Simulation summary

crystal & symmetry & system & method & remark & result \\
\hline
(100) CaSc$_2$Zn$_9$ surface & #12 & 12.8 Å thin film & hybrid DFT (HSE06) & - & electron work function 3.86 eV \\
(010) Au$_2$ZnAl$_2$ surface & #59 & 8.7 Å thin film & hybrid DFT (HSE06) & - & calculated bandgap energy 0.00 eV \\
Mg$_2$Sc$_2$Ag$_3$ & #166 & - & r2SCAN-L & - & density of states within about 0.4 eV of the Fermi energy 0.610 states/eV per atom \\
CdBe3Te4 & I-42m & - & WC & doubtful: it includes the strain energy of another functional's geometry & E$_{form}$ -0.34 eV atom⁻¹ \\